Simulation summary

## tetragonal Fe1 Pt1 Zr4 (I422)
r²SCAN results
formation energy: -0.41 eV/atom

## rhombohedral HoOF
DD-r²SCANH results
remark: 4f levels left out
theoretical band gap: 8.33 eV

## 1T-NbTe$_2$, (0001)-oriented surface
r²SCAN+rVV10 results
work function: 4.78 eV

## orthorhombic BeSiN$_2$ (Pna2$_1$), (320)-oriented surface
r²SCAN results
remark: may be polar
surface energy: 2.80 J/m2